Computed values

- amorphous InGaZnO4 of low density (5.24 g/cm³), O atom (bonded to 2 Ga and 1 Zn at 1.88 to 1.98 Å), defect-free, quenched sample 2: r2SCAN meta-GGA (remark: such values missed their lab check; a learned potential made the glass) quadrupole coupling C_Q of ¹⁷O 5.29 MHz, field-gradient asymmetry η 0.40